First-principles data

TiRuSi (Pnma) / HSE / DOS within ~0.4 eV of E_F: 0.187 states/eV per atom
WC-type niobium(III) nitride, Re-for-Nb substitution (Re_Nb), 1 in 18 / HISS / DOS within ~0.4 eV of E_F: 0.080 states/eV per atom
Y6P3TeSe2 (P-1), As substituting for P (site 2 of 2), 1 in 9 / HSE / DOS within ~0.4 eV of E_F: 0.278 states/eV per atom
Ta₂Mo₂Se₇Te (Pm, No. 6) / r²SCAN+D3(BJ) / DOS within ~0.4 eV of E_F: 0.534 states/eV per atom
Ti2Ni3CuAl2 (P3m1), Ag substituting for Ni (next to 3 Al, 1 Cu, 3 Ni and 4 Ti), 1 in 12 / DFT-LDA / DOS within ~0.4 eV of E_F: 0.613 states/eV per atom
cobalt hafnium silicide Co₂HfSi₂ (I4/mmm, No. 139), La-for-Hf substitution (La_Hf), 1 in 5 / r²SCAN+rVV10+SOC / DOS within ~0.4 eV of E_F: 0.504 states/eV per atom
Zr2RuZn3 (R-3m), neutral Zr-on-Zn antisite, 24-atom cell / r²SCAN / DOS within ~0.4 eV of E_F: 0.788 states/eV per atom
gold silicide Au₂Si (Fm-3m, No. 225) / DFT-LDA / DOS within ~0.4 eV of E_F: 0.360 states/eV per atom
titanium aluminum carbide Ti₃AlC (R-3m, No. 166), S-for-C substitution (S_C), 1 in 7 / HSE12s / DOS within ~0.4 eV of E_F: 0.575 states/eV per atom
Ta₂V₃Rh intermetallic (P6₃/mmc, No. 194), Hf-for-Ta substitution (Hf_Ta), 1 in 12 / DFT-LDA / DOS within ~0.4 eV of E_F: 0.985 states/eV per atom
PdCu₄In intermetallic (F-43m, No. 216) / vdW-DF3-opt2 / DOS within ~0.4 eV of E_F: 0.364 states/eV per atom
strontium rhodium platinum silicide Sr₂RhPt₃Si₄ (P-4m2, No. 115) / r²SCAN / DOS within ~0.4 eV of E_F: 0.450 states/eV per atom
yttrium platinum arsenide YPt₃As (I4mm, No. 107), Ni-for-Pt substitution (Ni_Pt) (8-fold site), 1 in 15 / r²SCAN / DOS within ~0.4 eV of E_F: 0.443 states/eV per atom
cadmium(II) selenide (Fm-3m, No. 225), Sn-for-Se substitution (Sn_Se), 1 in 16 / TM (remark: doubtful: the average over energy may be far from the value at the Fermi level itself, and can even change the other way) / DOS within ~0.4 eV of E_F: 0.272 states/eV per atom
ScZrSi (P4/nmm), neutral Zr vacancy, 24-atom cell / r²SCAN+SOC / DOS within ~0.4 eV of E_F: 0.801 states/eV per atom
Sc3AsSeS (Imm2) / GGA-PBEsol / DOS within ~0.4 eV of E_F: 0.445 states/eV per atom / Voigt–Reuss–Hill shear modulus: 57.03 GPa / Young's modulus (Voigt–Reuss–Hill average): 142.8 GPa / formation energy referenced to the Immm phases of Sc₃AsSe₂ and Sc₃AsS₂: 3.825 meV/atom / ν (Hill average): 0.252 / longitudinal sound velocity v_l (polycrystalline): 6.044 km/s
ZrRhAs (P31m), neutral Rh vacancy, 27-atom cell / GGA-PBEsol / DOS within ~0.4 eV of E_F: 0.550 states/eV per atom
manganese ruthenium rhodium silicide MnRuRhSi (F-43m, No. 216) / r²SCAN / DOS within ~0.4 eV of E_F: 0.450 states/eV per atom / degree of spin polarisation around E_F: 90.05 % / highest spin moment of any atom: 3.588 μB
PbO2 (Pnma), Cd substituting for Pb, 25% Cd / GGA-PBEsol / DOS within ~0.4 eV of E_F: 0.811 states/eV per atom
calcium platinum palladium boride CaPt₃PdB (P6/mmm, No. 191) / r²SCAN / DOS within ~0.4 eV of E_F: 0.429 states/eV per atom
zirconium telluride Zr₅Te₄ (I4/m, No. 87) / HSE / DOS within ~0.4 eV of E_F: 0.523 states/eV per atom
Sc₄IrCo₂ intermetallic (R-3m, No. 166) / DFT-LDA / DOS within ~0.4 eV of E_F: 0.636 states/eV per atom
Ru₅NiIr₅Co intermetallic (Imm2, No. 44) / r²SCAN / DOS within ~0.4 eV of E_F: 0.960 states/eV per atom / degree of spin polarisation around E_F: -5.39 % / highest spin moment of any atom: 1.990 μB / formation energy referenced to the Immm phases of Ru₅Ir₆Co and Ru₅Ni₆Co: 8.540 meV/atom
Zr4NiAg (P4/mcc) / r²SCAN / DOS within ~0.4 eV of E_F: 1.180 states/eV per atom
lanthanum ruthenium silicide La₂Ru₅Si₄ (Fmmm, No. 69), Au-for-Ru substitution (Au_Ru) (site 2 of 3), 5% Au / HSE / DOS within ~0.4 eV of E_F: 0.238 states/eV per atom
calcium rhodium germanide CaRhGe₃ (I4mm, No. 107), Mg-for-Ca substitution (Mg_Ca), 1 in 5 / DFT-LDA / DOS within ~0.4 eV of E_F: 0.379 states/eV per atom
Ti₂Mo₂Ru intermetallic (I4/mmm, No. 139), Zr-for-Ti substitution (Zr_Ti), 1 in 10 / HSE / DOS within ~0.4 eV of E_F: 0.423 states/eV per atom
In₅Sn₃ intermetallic (P4/mmm, No. 123), Ag-for-In substitution (Ag_In) (site 1 of 3), 1 in 20 / r²SCAN (remark: doubtful) / DOS within ~0.4 eV of E_F: 0.439 states/eV per atom
niobium selenide Nb₂Se (P4/nmm, No. 129) / r²SCAN+D3(BJ) / DOS within ~0.4 eV of E_F: 0.562 states/eV per atom
titanium niobium nitride Ti₇NbN₈ (R-3m, No. 166), H-for-N substitution (H_N) (site 2 of 4), 4.17% H / GGA-PBEsol / DOS within ~0.4 eV of E_F: 0.408 states/eV per atom
Ta₆W₅Ru intermetallic (Immm, No. 71), neutral W vacancy (V_W) (site 1 of 3), 24-atom cell / DFT-LDA / DOS within ~0.4 eV of E_F: 0.675 states/eV per atom
Ca₅Zn₃ intermetallic (Fmmm, No. 69), Ag-for-Zn substitution (Ag_Zn) (site 2 of 3), 1 in 12 / GGA-PBEsol / DOS within ~0.4 eV of E_F: 0.891 states/eV per atom